First-principles data

Q: What does MACE-MPA-0+D3(BJ) (machine-learned potential) give for CaTi₂SnO₆ (P4/mmm)?
A: The formation energy is -2.87 eV per atom.

Q: What does PW91 give for In₂CO (R-3m)?
A: The density of states within about 0.2 eV of the Fermi level is 0.201 states/eV per atom and the mean Fermi velocity is 4.831 10⁵ m/s.

Q: What does r2SCAN give for HfNb₇C₂N₆ (Pmm2) (-3.6% (100) biaxial strain)?
A: The lattice constant a is 4.483 Å, the lattice constant b is 4.259 Å, the lattice constant c is 8.694 Å, the density is 9.373 g/cm³, the mean distance to the nearest neighbour is 2.135 Å and the shortest distance from Nb to its first shell of neighbours is 2.129 Å.

Q: What does HSE06@PBE give for α-germanium nitride?
A: The calculated smallest direct gap is 3.399 eV.